Calculated properties

orthorhombic BaZn<sub>2</sub>(BO<sub>3</sub>)<sub>2</sub> in P2<sub>1</sub>2<sub>1</sub>2<sub>1</sub>; DFT-r2SCAN; depth of the self-trapped electron's level 2.70 eV; electron self-trapping energy 0.33 eV
beta′-molybdic oxide (001) surface, on: anion, u: Mo 4; r2SCAN+U with 4 eV on Mo; adsorption energy of H on an anion -1.18 eV
hexagonal YHf<sub>2</sub>B<sub>6</sub> (0001) surface in P6/mmm; DFT-r2SCAN; surface energy 2.84 J/m²
AlSb3O6 in Cmc21; r2SCAN+rVV10; net magnetic moment 0.00 μB per atom